Computed values

gaseous Hf(iPr)Cl3 by PBE0-D3(BJ) => d_Hf-C (central atom-ligand bond) 2.167 Å, d_Hf-Cl (central atom-ligand bond) 2.318 Å, q(Hf) of the central atom, IAO 1.28 e, central-atom Hf charge from Bader charge analysis 2.35 e